According to harmonic transition-state theory on RPBE//rev-vdW-DF2, RhH(CO)$_4$(ads) → Rh(CO)$_4$(ads) + H(ads) on Rh(111) at a H precoverage of 9.9 nm⁻² (1.01 nm² cell) (remark: an adsorbed state may be short-lived; it may split as it lands; may be too fast, as any rise to the separated fragments isn't counted) has a log10 of the forward rate constant in s⁻¹ (200 °C) of 13.0, a log10 of the forward rate constant in s⁻¹ (300 °C) of 13.1 and a log10 of the forward rate constant in s⁻¹ (400 °C) of 13.1.

At the harmonic transition-state theory on r²SCAN+rVV10//rev-vdW-DF2 level, the Al(CH$_3$O)(CH$_3$)$_2$* → Al(CH$_3$)$_2$* + CH$_3$O* step on Al-terminated D0₂₃ ZrAl$_3$(110) (remark: the same calculation in rev-vdW-DF2 missed its lab check on barriers) shows a log10 of the forward rate constant in s⁻¹ (200 °C) of 5.8, a log10 of the forward rate constant in s⁻¹ (300 °C) of 7.0, a log10 of the forward rate constant in s⁻¹ (400 °C) of 7.8, a log10 of the backward rate constant in s⁻¹ (300 °C, per site at unit coverages) of 8.1 and a log10 of the reaction probability per collision from the gas (300 °C) of 0.0.

According to harmonic transition-state theory on r²SCAN+rVV10//rev-vdW-DF2, the reaction MoCp2Cl2* → MoCp2Cl* + Cl* on Mo(110) precovered with 5.7 CH3 per nm² (1.75 nm² cell) (remark: the same calculation in rev-vdW-DF2 missed its lab check on clean surfaces' barriers; an adsorbed state may be short-lived; may be too fast, as any rise to the separated fragments isn't counted) has a log10 of the forward rate constant in s⁻¹ (200 °C) of 7.0, a log10 of the forward rate constant in s⁻¹ (300 °C) of 8.0 and a log10 of the forward rate constant in s⁻¹ (400 °C) of 8.7.

At the harmonic transition-state theory on optB88-vdW//rev-vdW-DF2 level, the reaction TaCp(CO)2* → TaCp(CO)* + CO* on N-terminated ε-TaN(10-11) (remark: the same calculation in rev-vdW-DF2 missed its lab check on barriers; a pose with a barely broken bond is lower) shows a log10 of the forward rate constant in s⁻¹ (200 °C) of 12.4, a log10 of the forward rate constant in s⁻¹ (300 °C) of 12.4 and a log10 of the forward rate constant in s⁻¹ (400 °C) of 12.5.

According to harmonic transition-state theory on optB88-vdW//rev-vdW-DF2, the reaction SiH3CH3* → SiH2CH3* + H* on Ru/Si-terminated CsCl-type RuSi(110) precovered with 7.2 Cl per nm² (0.97 nm² cell) (remark: the same calculation in rev-vdW-DF2 missed its lab check on clean surfaces' barriers; the layer rearranges into a higher form than its reference, and a lower one may exist; the surface itself rearranges) has a log10 of the forward rate constant in s⁻¹ (200 °C) of 8.6, a log10 of the forward rate constant in s⁻¹ (300 °C) of 9.4 and a log10 of the forward rate constant in s⁻¹ (400 °C) of 9.9.

At the harmonic transition-state theory on r²SCAN+rVV10//rev-vdW-DF2 level, the reaction CoCl* → Co* + Cl* on Co/Si-terminated CoSi2(110) (remark: the same calculation in rev-vdW-DF2 missed its lab check on barriers) shows a log10 of the forward rate constant in s⁻¹ (200 °C) of 11.1, a log10 of the forward rate constant in s⁻¹ (300 °C) of 11.3, a log10 of the forward rate constant in s⁻¹ (400 °C) of 11.4 and a log10 of the backward rate constant in s⁻¹ (300 °C, per site at unit coverages) of 7.2.

According to harmonic transition-state theory on RPBE//rev-vdW-DF2, the reaction Ta(CH$_3$)$_3$Cl$_2$* → Ta(CH$_3$)$_2$Cl$_2$* + CH$_3$* on Al-terminated Al$_3$Ta(110) precovered with 5.0 C$_2$H$_5$ per nm² (1.4 nm² cell) (remark: the barrier may be too high, as the path starts above the reactants' lowest state; a lower path may have been missed; may be too fast, as any rise to the separated fragments isn't counted; DFT didn't follow the whole path; the reactant is unbound in this method, so this means little) has a log10 of the forward rate constant in s⁻¹ (200 °C) of -12.2, a log10 of the forward rate constant in s⁻¹ (300 °C) of -8.0 and a log10 of the forward rate constant in s⁻¹ (400 °C) of -5.1.

At the harmonic transition-state theory on optB88-vdW//rev-vdW-DF2 level, the reaction Ru(PhEt)(chd)* → Ru(chd)* + PhEt* on Ru(0001) precovered with 7.5 O per nm² (1.59 nm² cell, PhEt: ethylbenzene, chd: 1,3-cyclohexadiene) (remark: the same calculation in rev-vdW-DF2 missed its lab check on clean surfaces' barriers; may be too fast, as any rise to the separated fragments isn't counted) shows a log10 of the forward rate constant in s⁻¹ (200 °C) of 0.8, a log10 of the forward rate constant in s⁻¹ (300 °C) of 3.2 and a log10 of the forward rate constant in s⁻¹ (400 °C) of 4.8.

At the harmonic transition-state theory on optB88-vdW//rev-vdW-DF2 level, the dissociation of adsorbed H$_2$ into 2 H adatoms on Ir(211) at an acetylacetonate coverage of 2.2 nm⁻² (1.82 nm² cell, acac: acetylacetonate) (remark: the same calculation in rev-vdW-DF2 missed its lab check on clean surfaces' barriers; it may split as it lands; the saddle is mainly another motion than the bond's breaking) shows a log10 of the forward rate constant in s⁻¹ (200 °C) of 9.2, a log10 of the forward rate constant in s⁻¹ (300 °C) of 9.6 and a log10 of the forward rate constant in s⁻¹ (400 °C) of 9.9.

At the harmonic transition-state theory on RPBE//rev-vdW-DF2 level, SiHBr$_3$* → SiHBr$_2$* + Br* on Si-terminated HfSi(210) (b < c < a) (remark: the barrier may be too low, as DFT didn't follow the whole path; it probably has a faster way to split) shows a log10 of the forward rate constant in s⁻¹ (200 °C) of 11.7, a log10 of the forward rate constant in s⁻¹ (300 °C) of 11.8, a log10 of the forward rate constant in s⁻¹ (400 °C) of 11.9, a log10 of the backward rate constant in s⁻¹ (300 °C, per site at unit coverages) of 2.9 and a log10 of the reaction probability per collision from the gas (300 °C) of 0.0.

At the harmonic transition-state theory on RPBE//rev-vdW-DF2 level, the splitting of surface-bound CH$_3$N into surface-bound CH$_3$ and one nitrogen adatom on the nickel/silicon-terminated (010) face of NiSi (b the shortest axis, c the longest) shows a log10 of the forward rate constant in s⁻¹ (200 °C) of -5.3, a log10 of the forward rate constant in s⁻¹ (300 °C) of -2.1, a log10 of the forward rate constant in s⁻¹ (400 °C) of 0.2 and a log10 of the backward rate constant in s⁻¹ (300 °C, per site at unit coverages) of -5.7.

At the harmonic transition-state theory on r²SCAN+rVV10//rev-vdW-DF2 level, the reaction Ti(N(CH3)2)2Cl2* → Ti(CH3NCH2)(N(CH3)2)Cl2* + H* on Al-terminated Al3Ti(110) precovered with 5.0 C2H5 per nm² (1.4 nm² cell) (remark: the same calculation in rev-vdW-DF2 missed its lab check on clean surfaces' barriers; the barrier may be too high, as the path starts above the reactants' lowest state; the program warned about an electronic state; the layer rearranges into a higher form than its reference, and a lower one may exist; may be too fast, as any rise to the separated fragments isn't counted) shows a log10 of the forward rate constant in s⁻¹ (200 °C) of -7.2, a log10 of the forward rate constant in s⁻¹ (300 °C) of -3.5, a log10 of the forward rate constant in s⁻¹ (400 °C) of -1.0 and a log10 of the reaction probability per collision from the gas (300 °C, if the layer doesn't block it) of -17.1.